r2SCAN+rVV10 predicts that Au3K3Sb2 (R-3m, no. 166) has a density of 6.71 g/cm³ and a cohesive energy of 2.98 eV/atom.

DFT (r2SCAN) predicts that CeIrSb (P3m1) has a density of 10.82 g/cm³, an energy above competing phases of 115 meV/atom, a cohesive energy of 5.42 eV/atom and a states at Fermi level of 0.49 per eV per atom.

r2SCAN+rVV10 predicts that Br8Ga2Mg (P-3, no. 147) has a density of 3.78 g/cm³, an energy above competing phases of 46 meV/atom and a cohesive energy of 2.89 eV/atom.

r2SCAN+rVV10 predicts that CoCsO6Ti2 (C2/m, no. 12) has a density of 4.65 g/cm³, an energy above competing phases of 22 meV/atom and a cohesive energy of 5.96 eV/atom.

Experiment gives SeO2 (selenolite, tetragonal, P42/mbc) a density of 4.161 g/cm³ (299 K, X-ray diffraction). DFT (PBEsol) predicts that SeO2 (Cc) has a density of 4.06 g/cm³.

DFT (r2SCAN) predicts that HfPd2 (I4/mmm) has a density of 12.85 g/cm³, an energy above competing phases of 3 meV/atom and a states at Fermi level of 0.58 per eV per atom.

r2SCAN+rVV10 predicts that InTeTl (P3m1, no. 156) has a density of 7.55 g/cm³, a cohesive energy of 2.78 eV/atom and a states at Fermi level of 0.116 per eV per atom.

DFT (r2SCAN) gives NaLiMgGeO4 (Pc) a density of 3.30 g/cm³, an energy above competing phases of 5 meV/atom and a cohesive energy of 4.73 eV/atom.